{"formula": "gaseous FeH2", "case": "name: iron dihydride", "xc": "ωB97M-V//ωB97X-D3(BJ)", "Fe 3d contribution to the orbital occupied by the extra electron at the optimized anion geometry [%]": 61, "Fe 4s contribution to the orbital occupied by the extra electron at the optimized anion geometry [%]": 36, "r.m.s. radius of the attached electron's orbital in the geometry-optimised anion [Å]": 1.6}